Simulation summary

| Crystal | Case | Functional | Remark | Result |
|---|---|---|---|---|
| Ni_Mo substitutional defect at the (112) symmetric [1-10]-tilt grain boundary in C11b MoSi2 | Γ = 1/0.82 atoms/nm² | DFT (r2SCAN) | not checked against measurements | E_seg,min (from a substitutional site in bulk MoSi2, negative if bound) -0.74 eV |
| Mo replacing Si at the coincidence heterointerface of the tetragonal polymorph of MoSi2, (110) face, and the Ta-terminated (0001) face of WC-prototype TaN | substituting on the most open Si site, one antisite atom per 0.71 nm², matched at 4:9 surface cells, rotated by 0.1°, TaN strained by 2.8% and 2.5% | DFT (r2SCAN) | not checked against measurements; an idealized interface, with no sites tried inside the TaN | segregation energy from substitutional solution in the MoSi2 bulk (negative when the solute is bound) -2.79 eV |